Computed values

Within PBE, the (11-20) surface of B2NP in R3m (5.8 Å film) is found to have a valence band maximum below the vacuum level of 5.3 eV.
Co1 O3 Sn1 in No. 161 was studied in PET-OMat-S (machine-learned potential) (remark: not the ground state), where its K0 equals 166 GPa.
As2 Ba1 Co2 (101) in No. 139 (t_film = 11.1 Å) was studied in r²SCAN (remark: doubtful: it includes the strain energy of another functional's geometry), where its surface energy per unit area equals 0.9 J/m2.
Li2 Mo1 O6 Zr1 in No. 148 was studied in LDA, where its unit-cell parameter a equals 5.057 Å, its cell length c equals 14.18 Å, its mass density equals 4.714 g/cm³, its average nearest-neighbour interatomic distance equals 1.929 Å and its minimum atomic pair distance r_min equals 1.904 Å.
Within PET-MAD-S 1.6 (machine-learned potential), In substituting for Mg in MgSc4CdAl2 in R-3m (1 in 4) is found to have an energy of substitution of -0.8 eV.
Within PBE+D3(BJ), the (11-20) surface of GeSi5C2 in R3m (8.2 Å film) is found to have a DOS within ~0.2 eV of EF of 0.153 states/eV per atom.
rutile-type RuO2 (100) (t_film = 4.5 Å) was studied in SevenNet-0 (machine-learned potential), where its surface energy per unit area equals 1.3 J/m2.
Al1 N3 Sc2 (010) in No. 71 (t_film = 8.9 Å) was studied in LDA, where its CBM depth below vacuum equals 3.7 eV.
CeNi2GaAs in I4mm was studied in r²SCAN (remark: doubtful: it includes the strain energy of another functional's geometry), where its E_f equals -0.7 eV atom⁻¹.
Rb substituting for K (10-fold site) in K4HgP2 in R-3m (1 in 16) was studied in r²SCAN, where its energy of substitution equals 0.1 eV.
A two-dimensional crystal of Ga1 S1 Se1 Tl1 was studied in PBE (remark: doubtful), where its CBM depth below vacuum equals 4.9 eV.
B2 MgSc (110) (t_film = 7.6 Å) was studied in PBEsol, where its workfunction equals 3.9 eV.
Cl1 F1 Li2 (11-20) in No. 156 (t_film = 10.7 Å) was studied in RPBE, where its valence band maximum below the vacuum level equals 7.2 eV.
The neutral point defect V_Sc (site 1 of 2) in Ga1 O6 Sc3 in No. 148 (40-atom supercell, elemental reference states) was studied in PBE, where its formation energy equals 13.5 eV.
The neutral point defect In_Sc in Al2 In1 O6 Sc1 in No. 146 (40-atom supercell, elemental reference states) was studied in LDA (remark: doubtful: it includes the strain energy of another functional's geometry), where its formation energy equals 5.2 eV.
The point defect Cd_Bi in Bi1 Cu2 Sb1 in No. 187 (25% Cd doping, -2% biaxial strain in the (0001) plane) was studied in PBE, where its unit-cell parameter a equals 4.224 Å, its cell length c equals 5.217 Å, its mean distance between the dopant and its 6 nearest neighbours equals 2.754 Å and its change in cell volume per atom equals -1.874 %.
PbFCl-type SmOCl was studied in PBE+U, where its largest local spin magnetic moment μ_spin equals 4.904 μB.
Experimentally, BN (hexagonal (h-BN), P63/mmc) has a formation enthalpy of -251 kJ/mol (298 K). BN in Fmm2 was studied in LDA, where its E_f equals -1.5 eV atom⁻¹.
In the lab, AlAs (F-43m) shows an electron affinity of 3.5 eV (approximate value). Within HSE06, wurtzite AlAs (10-10) (t_film = 10.3 Å) (remark: doubtful: the k-points may have missed a band edge, or a crossing of bands) is found to have a CBM depth below vacuum of 3.6 eV.
Sn5GeC6 in P31m was studied in LDA, where its polycrystalline longitudinal sound velocity equals 6.605 km/s, its aggregate shear-wave velocity VS equals 4.047 km/s and its Debye temperature from elastic constants equals 545.1 K.
Within r²SCAN, Al2 B2 N1 P3 in No. 187 is found to have a direction-averaged hole mass mh (harmonic mean) of 1.002 m₀.
CdHg2Se3 in P3m1 was studied in LAK, where its theoretical energy separation between the highest filled and lowest empty states equals 0.000 eV.
Within HSE06, a neutral Ge vacancy in Cs2TiGe3O9 in P63/m (30-atom cell) (remark: doubtful) is found to have a theoretical widest band gap in the vicinity of the Fermi level of 1.493 eV.
In experiments on AlN (phase not stated), the electron affinity is 1.9 eV (clean surface, approximate). Within HSE06@PBE, the (110) surface of AlN in F-43m (4.6 Å film) is found to have a CBM depth below vacuum of 3.2 eV.